HSE run on trigonal Te [P3121], interstitial Al, with the pure elements as reservoirs (remark: an unsure finite-size correction; a lower state may be missing; not checked against measurements) finished: midgap formation energy = 0.70 eV, formation energy at the VBM for charge state +3 = 0.05 eV, formation energy at the VBM for charge state -1 = 1.37 eV
rev-vdW-DF2 with HSE06 band edges run on YAl3N4 [Cm], gold atom occupying an aluminum lattice site (AuAl), an ordered alloy, on the 2a site with 4 N neighbours at a mean 1.96 Å, with the pure elements as reservoirs (remark: not checked against measurements) finished: midgap formation energy = 5.32 eV, equilibrium charge state for a mid-gap Fermi level = -2 e